amorphous InGaZnO4 (a-InGaZnO4), O atom (bonded to 2 In and 1 Ga at 1.83 to 2.21 Å), defect-free, quenched sample 8 by HSE06 on r2SCAN geometries (remark: such values missed their lab check; a learned potential made the glass) → ¹⁷O C_Q -5.23 MHz